r2SCAN+D3(BJ)-ATM gives As1 Ca1 In1 O1 (space group #186) a volume of 21.0 Å³/atom.